Simulation summary

Within PET-OMat-S (machine-learned potential), Mg$_{3}$Sb$_{2}$ in P-3m1, no. 164 (biaxially strained by +1% in the (11-20) plane) is found to have a lowest zone-centre optic mode frequency (negative when imaginary) of 69.72 cm^-1.

A 2D form of InSbSTe$_{2}$ was studied in PET-OMAD-S (machine-learned potential), where its lowest zone-centre optic mode frequency (negative when imaginary) equals 22.63 cm^-1.

Within PET-OMat-S (machine-learned potential), RuNiSi$_{2}$ in P4/mmm, no. 123 is found to have a lowest zone-centre optic mode frequency (negative when imaginary) of 108.3 cm^-1.

TaNb$_{3}$As$_{2}$Sb$_{2}$ in Cm, no. 8 was studied in PBE, where its lowest zone-centre optic mode frequency (negative when imaginary) equals 93.22 cm^-1.

Within GFN1-xTB (tight binding), hcp Rh in P63/mmc (+2.4% uniaxial strain along [11-20]) is found to have a lowest zone-centre optic mode frequency (negative when imaginary) of 93.70 cm^-1.

Within PET-OMAD-S (machine-learned potential), CdMg$_{4}$S$_{5}$ in R3m, no. 160 is found to have a lowest zone-centre optic mode frequency (negative when imaginary) of 38.39 cm^-1.

Bi$_{4}$Sn in I4/mmm, no. 139 was studied in PBE+D3, where its lowest zone-centre optic mode frequency (negative when imaginary) equals 27.01 cm^-1.

Within PET-OMAD-S+D3(BJ) (machine-learned potential), CaMgCl4 in C2/m (+2% uniaxial strain along [010]) is found to have a lowest zone-centre optic mode frequency (negative when imaginary) of 73.88 cm^-1.

HfTiO$_{4}$ in P2$_{1}$/c, no. 14 (+2% [100] uniaxial strain) was studied in r2SCAN, where its lowest zone-centre optic mode frequency (negative when imaginary) equals -165.7 cm^-1.

MgHfInC in P-6m2 was studied in SevenNet-l3i5 (machine-learned potential), where its lowest zone-centre optic mode frequency (negative when imaginary) equals 33.53 cm^-1.

Within MACE-MPA-0+D3(BJ) (machine-learned potential), gray Se (biaxially strained by +1% in the (0001) plane) is found to have a lowest zone-centre optic mode frequency (negative when imaginary) of 82.17 cm^-1.

Within PBEsol, MgZnSe$_{2}$ in P3m1, no. 156 (biaxially strained by +1.6% in the (0001) plane) is found to have a lowest zone-centre optic mode frequency (negative when imaginary) of 51.83 cm^-1.

Pb$_{2}$SSe in R-3m, no. 166 (at 0.5 GPa) was studied in PBEsol, where its lowest zone-centre optic mode frequency (negative when imaginary) equals 56.18 cm^-1.

Within PET-OMAD-S (machine-learned potential), HgGaAlTe$_{4}$ in I-4, no. 82 is found to have a lowest zone-centre optic mode frequency (negative when imaginary) of 38.22 cm^-1.

ZrN in P6$_{3}$/mmc, no. 194 (biaxially strained by -1% in the (0001) plane) was studied in CHGNet 0.3.0 (machine-learned potential), where its lowest zone-centre optic mode frequency (negative when imaginary) equals 108.3 cm^-1.

Within PBEsol, BaCdAsF in P4/nmm is found to have a lowest zone-centre optic mode frequency (negative when imaginary) of 58.51 cm^-1.

Within PBEsol, YAu$_{2}$ in I4/mmm, no. 139 is found to have a lowest zone-centre optic mode frequency (negative when imaginary) of 79.55 cm^-1.

CdHgBr$_{4}$ in C2/m, no. 12 was studied in PBE+D3(BJ), where its lowest zone-centre optic mode frequency (negative when imaginary) equals 34.43 cm^-1, its ⟨ε$_{∞}$⟩ equals 4.647 and its long-wavelength refractive index n$_{∞}$ averaged over polarisation directions equals 2.156.

Within PBE+D3(BJ), MgCdPI in P3m1, no. 156 is found to have a lowest zone-centre optic mode frequency (negative when imaginary) of 32.95 cm^-1.

Within revPBE, Zn$_{2}$SSe in P-4m2, no. 115 is found to have a lowest zone-centre optic mode frequency (negative when imaginary) of 69.25 cm^-1.

SiGe in P21/m (+2% biaxial strain in the (001) plane) was studied in r2SCAN, where its lowest zone-centre optic mode frequency (negative when imaginary) equals 90.91 cm^-1.

TaGa$_{3}$ in I4/mmm, no. 139 (biaxially strained by +1% in the (001) plane) was studied in PBEsol, where its lowest zone-centre optic mode frequency (negative when imaginary) equals 89.94 cm^-1.

Within MACE-MPA-0 (machine-learned potential), Co$_{2}$PdNi in Cmmm, no. 65 is found to have a lowest zone-centre optic mode frequency (negative when imaginary) of 60.04 cm^-1.

Na3P in Fm-3m (on the lattice of Na3As) was studied in r2SCAN, where its lowest zone-centre optic mode frequency (negative when imaginary) equals 94.01 cm^-1.

Within Stillinger-Weber (force field), Cd$_{2}$HgS$_{3}$ in P3m1, no. 156 (biaxially strained by +2% in the (0001) plane) is found to have a lowest zone-centre optic mode frequency (negative when imaginary) of 60.07 cm^-1.

Within MACE-MPA-0 (machine-learned potential), L10 PtPd in P4/mmm (-1.5% biaxial strain in the (001) plane, other dimensions held) is found to have a lowest zone-centre optic mode frequency (negative when imaginary) of 134.1 cm^-1.

NbSi$_{3}$C$_{4}$ in P3m1, no. 156 was studied in MACE-MPA-0 (machine-learned potential), where its lowest zone-centre optic mode frequency (negative when imaginary) equals 98.75 cm^-1.

Li$_{2}$HOI in Pnma, no. 62 was studied in SevenNet-l3i5 (machine-learned potential), where its lowest zone-centre optic mode frequency (negative when imaginary) equals 33.02 cm^-1.

Within RPBE, Cu2O in Pn-3m is found to have a lowest zone-centre optic mode frequency (negative when imaginary) of 73.20 cm^-1.

BN in Fmm2, no. 42 was studied in rVV10, where its lowest zone-centre optic mode frequency (negative when imaginary) equals 750.0 cm^-1.

Within CHGNet 0.3.0 (machine-learned potential), Na2CoNiO4 in P-3m1 is found to have a lowest zone-centre optic mode frequency (negative when imaginary) of -127.2 cm^-1.

Within rev-vdW-DF2, B2 HfOs (biaxially strained by +2% in the (111) plane) is found to have a lowest zone-centre optic mode frequency (negative when imaginary) of 140.9 cm^-1.